First-principles data

[MACE-MPA-0 (machine-learned potential)] Hf₂CoGe₂ (hafnium cobalt germanide) (space group P4/mbm, no. 127): Voigt–Reuss–Hill shear modulus = 59.46 GPa, Young's modulus E in the Hill approximation = 157.2 GPa, second-order elastic constant C11 = 162.2 GPa, second-order elastic constant C12 = 135.1 GPa, second-order elastic constant C13 = 129.2 GPa, second-order elastic constant C33 = 233.5 GPa
[DFT-PBEsol] ordered Hg₀.₇₅Zn₀.₂₅Se (space group I-42m, no. 121): Voigt–Reuss–Hill shear modulus = 17.13 GPa, Young's modulus E in the Hill approximation = 46.53 GPa, second-order elastic constant C11 = 67.46 GPa, second-order elastic constant C12 = 48.21 GPa, second-order elastic constant C13 = 48.17 GPa, second-order elastic constant C33 = 67.18 GPa
[DFT-PBEsol] Hg3SSe2 (space group Cmc21): Voigt–Reuss–Hill shear modulus = 14.35 GPa, Young's modulus E in the Hill approximation = 39.54 GPa, Poisson's ratio (Voigt–Reuss–Hill average) = 0.378, polycrystalline longitudinal sound velocity = 3.033 km s⁻¹, polycrystalline transverse sound velocity = 1.345 km s⁻¹, elastic Debye temperature θD = 149.5 K
[MACE-MPA-0 (machine-learned potential)] Ta-Ru-Rh compound TaRuRh₂ (space group Cmcm, no. 63): Voigt–Reuss–Hill shear modulus = 124.2 GPa, Young's modulus E in the Hill approximation = 327.2 GPa, frequency of the highest optical mode at Γ in the computed cell = 237.1 cm⁻¹, mixing energy relative to TaRh₃ and TaRu₃ in the P63/mmc structure = -2.681 meV per atom, Poisson's ratio (Voigt–Reuss–Hill average) = 0.318, polycrystalline longitudinal sound velocity = 5.828 km s⁻¹
[PET-MAD-S 1.6 (machine-learned potential)] Zr₂Ta₂WC₅ (zirconium tantalum tungsten carbide) (space group C2/m, no. 12): Voigt–Reuss–Hill shear modulus = 157.3 GPa, Young's modulus E in the Hill approximation = 390.6 GPa, Poisson's ratio (Voigt–Reuss–Hill average) = 0.241, polycrystalline longitudinal sound velocity = 6.403 km s⁻¹, polycrystalline transverse sound velocity = 3.739 km s⁻¹, elastic Debye temperature θD = 544.9 K
[MACE-MPA-0 (machine-learned potential)] CaLu₂O₄ (calcium lutetium oxide) (space group Cmcm, no. 63): Voigt–Reuss–Hill shear modulus = 60.10 GPa, Young's modulus E in the Hill approximation = 156.5 GPa, Poisson's ratio (Voigt–Reuss–Hill average) = 0.302, polycrystalline longitudinal sound velocity = 5.134 km s⁻¹, polycrystalline transverse sound velocity = 2.735 km s⁻¹, elastic Debye temperature θD = 382.9 K
[SevenNet-l3i5 (machine-learned potential)] Fe7Co (space group P-6m2): Voigt–Reuss–Hill shear modulus = 106.2 GPa, Young's modulus E in the Hill approximation = 276.4 GPa, second-order elastic constant C11 = 403.0 GPa, second-order elastic constant C12 = 230.0 GPa, second-order elastic constant C13 = 100.7 GPa, second-order elastic constant C33 = 429.2 GPa
[DFT-r2SCAN] Ga₃AlS₄Se₂ (space group Cm, no. 8): Voigt–Reuss–Hill shear modulus = 22.38 GPa, Young's modulus E in the Hill approximation = 54.51 GPa, mixing energy relative to Ga₂S₂Se and Al₂S₂Se in the I41md structure = 1.409 meV per atom, Poisson's ratio (Voigt–Reuss–Hill average) = 0.218, polycrystalline longitudinal sound velocity = 4.209 km s⁻¹, polycrystalline transverse sound velocity = 2.529 km s⁻¹
[PET-OMat-S (machine-learned potential)] Ba2Pt6GaAs (space group R-3m): Voigt–Reuss–Hill shear modulus = 25.28 GPa, Young's modulus E in the Hill approximation = 69.81 GPa, second-order elastic constant C11 = 155.0 GPa, second-order elastic constant C12 = 81.40 GPa, second-order elastic constant C13 = 74.63 GPa, second-order elastic constant C33 = 117.6 GPa
[PBE0+SOC] Cs₄BeP₂ (cesium beryllium phosphide) (space group R-3m, no. 166): Voigt–Reuss–Hill shear modulus = 6.76 GPa, Young's modulus E in the Hill approximation = 17.60 GPa, second-order elastic constant C11 = 24.86 GPa, second-order elastic constant C12 = 12.05 GPa, second-order elastic constant C13 = 6.11 GPa, second-order elastic constant C33 = 34.74 GPa
[DFT-PBEsol] ordered Hg₀.₆Zn₀.₄Te (space group C2, no. 5): Voigt–Reuss–Hill shear modulus = 17.35 GPa, Young's modulus E in the Hill approximation = 46.11 GPa, Poisson's ratio (Voigt–Reuss–Hill average) = 0.329, polycrystalline longitudinal sound velocity = 3.074 km s⁻¹, polycrystalline transverse sound velocity = 1.553 km s⁻¹, elastic Debye temperature θD = 163.9 K
[AM05] LiRhS₂ (lithium rhodium sulfide) (space group P-3m1, no. 164): Voigt–Reuss–Hill shear modulus = 41.38 GPa, Young's modulus E in the Hill approximation = 104.5 GPa, second-order elastic constant C11 = 169.6 GPa, second-order elastic constant C12 = 59.71 GPa, second-order elastic constant C13 = 39.92 GPa, second-order elastic constant C33 = 86.54 GPa
[MACE-MPA-0+D3(BJ) (machine-learned potential)] LuScTa₂O₈ (lutetium scandium tantalum oxide) (space group P2, no. 3): Voigt–Reuss–Hill shear modulus = 62.32 GPa, Young's modulus E in the Hill approximation = 164.7 GPa, frequency of the highest optical mode at Γ in the computed cell = 810.0 cm⁻¹, mixing energy relative to ScTaO₄ and LuTaO₄ in the P2/c structure = 5.223 meV per atom, Poisson's ratio (Voigt–Reuss–Hill average) = 0.322, polycrystalline longitudinal sound velocity = 5.401 km s⁻¹
[rigid-ion Morse (force field)] ZrTi3Si4O16 (space group C2) (remark: doubtful: it relaxed to a cell whose proportions differ from the given one's by over 8%): Voigt–Reuss–Hill shear modulus = 73.49 GPa, Young's modulus E in the Hill approximation = 187.4 GPa, frequency of the highest optical mode at Γ in the computed cell = 1024 cm⁻¹, Poisson's ratio (Voigt–Reuss–Hill average) = 0.275, polycrystalline longitudinal sound velocity = 7.671 km s⁻¹, polycrystalline transverse sound velocity = 4.275 km s⁻¹
[PET-OMat-S (machine-learned potential)] Hf2PtSi2 (space group P4/mbm): Voigt–Reuss–Hill shear modulus = 83.64 GPa, Young's modulus E in the Hill approximation = 214.3 GPa, second-order elastic constant C11 = 259.2 GPa, second-order elastic constant C12 = 115.4 GPa, second-order elastic constant C13 = 123.8 GPa, second-order elastic constant C33 = 226.8 GPa
[MACE-MPA-0+D3(BJ) (machine-learned potential)] Sn₂GeSiO₈ (space group Imm2, no. 44): Voigt–Reuss–Hill shear modulus = 91.51 GPa, Young's modulus E in the Hill approximation = 238.9 GPa, Poisson's ratio (Voigt–Reuss–Hill average) = 0.306, polycrystalline longitudinal sound velocity = 7.309 km s⁻¹, polycrystalline transverse sound velocity = 3.867 km s⁻¹, elastic Debye temperature θD = 586.9 K
[MACE-MPA-0 (machine-learned potential)] Gd4RhIn (space group F-43m): Voigt–Reuss–Hill shear modulus = 27.55 GPa, Young's modulus E in the Hill approximation = 71.52 GPa, second-order elastic constant C11 = 94.54 GPa, second-order elastic constant C12 = 41.22 GPa, second-order elastic constant C44 = 28.16 GPa, Poisson's ratio (Voigt–Reuss–Hill average) = 0.298
[PET-OMAD-S (machine-learned potential)] Ba-Ca-Sc-Ga compound BaCaSc₈Ga₁₀ (space group I4/mmm, no. 139): Voigt–Reuss–Hill shear modulus = 26.39 GPa, Young's modulus E in the Hill approximation = 70.01 GPa, frequency of the highest optical mode at Γ in the computed cell = 260.4 cm⁻¹, mixing energy relative to CaSc₄Ga₅ and BaSc₄Ga₅ in the P4/mmm structure = 12.00 meV per atom, Poisson's ratio (Voigt–Reuss–Hill average) = 0.327, polycrystalline longitudinal sound velocity = 4.446 km s⁻¹
[rVV10] CuSnSb (copper tin antimonide) (space group P3m1, no. 156) (remark: doubtful): Voigt–Reuss–Hill shear modulus = 12.70 GPa, Young's modulus E in the Hill approximation = 32.76 GPa, Poisson's ratio (Voigt–Reuss–Hill average) = 0.289, polycrystalline longitudinal sound velocity = 2.513 km s⁻¹, polycrystalline transverse sound velocity = 1.368 km s⁻¹, elastic Debye temperature θD = 155.8 K
[SevenNet-0 (machine-learned potential)] zinc metagermanate ilmenite: Voigt–Reuss–Hill shear modulus = 35.86 GPa, Young's modulus E in the Hill approximation = 100.2 GPa, second-order elastic constant C11 = 313.1 GPa, second-order elastic constant C12 = 152.5 GPa, second-order elastic constant C13 = 87.45 GPa, second-order elastic constant C33 = 224.0 GPa
[PET-MAD-S 1.6 (machine-learned potential)] ordered YTe₀.₅S₀.₅ (space group P6₃/mmc, no. 194): Voigt–Reuss–Hill shear modulus = 42.88 GPa, Young's modulus E in the Hill approximation = 107.0 GPa, second-order elastic constant C11 = 113.5 GPa, second-order elastic constant C12 = 43.01 GPa, second-order elastic constant C13 = 51.30 GPa, second-order elastic constant C33 = 119.6 GPa
[PET-OMat-S (machine-learned potential)] MgCdZn₂Se₄ (magnesium cadmium zinc selenide) (space group Cm, no. 8): Voigt–Reuss–Hill shear modulus = 20.88 GPa, Young's modulus E in the Hill approximation = 54.94 GPa, Poisson's ratio (Voigt–Reuss–Hill average) = 0.316, polycrystalline longitudinal sound velocity = 4.074 km s⁻¹, polycrystalline transverse sound velocity = 2.114 km s⁻¹, elastic Debye temperature θD = 238.0 K
[PET-OMat-S (machine-learned potential)] Ru-Ir-Co compound RuIr₂Co (space group I-4m2, no. 119): Voigt–Reuss–Hill shear modulus = 178.1 GPa, Young's modulus E in the Hill approximation = 439.3 GPa, second-order elastic constant C11 = 442.2 GPa, second-order elastic constant C12 = 187.3 GPa, second-order elastic constant C13 = 189.0 GPa, second-order elastic constant C33 = 456.7 GPa
[SevenNet-l3i5 (machine-learned potential)] Ir-Co-Zn compound Ir₂CoZn (space group P4mm, no. 99): Voigt–Reuss–Hill shear modulus = 84.97 GPa, Young's modulus E in the Hill approximation = 224.8 GPa, second-order elastic constant C11 = 413.1 GPa, second-order elastic constant C12 = 124.9 GPa, second-order elastic constant C13 = 183.3 GPa, second-order elastic constant C33 = 202.5 GPa
[WC] HgCd3S4 (space group Amm2): Voigt–Reuss–Hill shear modulus = 16.75 GPa, Young's modulus E in the Hill approximation = 46.61 GPa, Poisson's ratio (Voigt–Reuss–Hill average) = 0.391, polycrystalline longitudinal sound velocity = 4.084 km s⁻¹, polycrystalline transverse sound velocity = 1.728 km s⁻¹, elastic Debye temperature θD = 199.9 K
[DFT-PBEsol] Ca₂HfPbO₆ (calcium hafnium lead oxide) (space group P2₁/c, no. 14): Voigt–Reuss–Hill shear modulus = 73.52 GPa, Young's modulus E in the Hill approximation = 188.8 GPa, Poisson's ratio (Voigt–Reuss–Hill average) = 0.284, polycrystalline longitudinal sound velocity = 5.835 km s⁻¹, polycrystalline transverse sound velocity = 3.206 km s⁻¹
[MACE-MPA-0 (machine-learned potential)] MnFe3CoPd2Ni (space group C2/m): Voigt–Reuss–Hill shear modulus = 67.59 GPa, Young's modulus E in the Hill approximation = 176.6 GPa, frequency of the highest optical mode at Γ in the computed cell = 255.7 cm⁻¹, Poisson's ratio (Voigt–Reuss–Hill average) = 0.306, polycrystalline longitudinal sound velocity = 5.224 km s⁻¹, polycrystalline transverse sound velocity = 2.759 km s⁻¹
[SevenNet-l3i5 (machine-learned potential)] HfZrNi2GaSb (space group Fdd2): Voigt–Reuss–Hill shear modulus = 37.04 GPa, Young's modulus E in the Hill approximation = 101.5 GPa, frequency of the highest optical mode at Γ in the computed cell = 226.3 cm⁻¹, mixing energy relative to Zr₂Ni₂GaSb and Hf₂Ni₂GaSb in the I-42d structure = 0.827 meV per atom, Poisson's ratio (Voigt–Reuss–Hill average) = 0.370, polycrystalline longitudinal sound velocity = 4.551 km s⁻¹
[PET-MAD-S 1.6 (machine-learned potential)] Hf-Au-Cu-Al compound Hf₃Au₂CuAl₃ (space group P-62m, no. 189): Voigt–Reuss–Hill shear modulus = 65.18 GPa, Young's modulus E in the Hill approximation = 169.7 GPa, second-order elastic constant C11 = 217.6 GPa, second-order elastic constant C12 = 85.21 GPa, second-order elastic constant C13 = 124.2 GPa, second-order elastic constant C33 = 180.6 GPa
[rVV10] HfP₂O₆F₂ (space group P-3m1, no. 164): Voigt–Reuss–Hill shear modulus = 30.61 GPa, Young's modulus E in the Hill approximation = 72.97 GPa, second-order elastic constant C11 = 170.8 GPa, second-order elastic constant C12 = 56.43 GPa, second-order elastic constant C13 = 18.78 GPa
[SevenNet-0 (machine-learned potential)] VTi₂CN₂ (space group I4/mmm, no. 139): Voigt–Reuss–Hill shear modulus = 107.0 GPa, Young's modulus E in the Hill approximation = 285.8 GPa, second-order elastic constant C11 = 427.7 GPa, second-order elastic constant C12 = 263.2 GPa, second-order elastic constant C13 = 172.5 GPa, second-order elastic constant C33 = 526.1 GPa
[EAM (force field)] Fe-Pt-Pd-Ni compound FePtPd₆Ni₈ (space group Cmmm, no. 65): Voigt–Reuss–Hill shear modulus = 50.89 GPa, Young's modulus E in the Hill approximation = 137.9 GPa, frequency of the highest optical mode at Γ in the computed cell = 265.4 cm⁻¹, mixing energy relative to PtPd₃Ni₄ and FePd₃Ni₄ in the I4/mmm structure = 0.290 meV per atom, Poisson's ratio (Voigt–Reuss–Hill average) = 0.355, polycrystalline longitudinal sound velocity = 4.527 km s⁻¹